PBEsol run on cubic HfRuRhIn (P-43m), (111) plane strained biaxially by +3% finished: atomic volume = 17 Å³/atom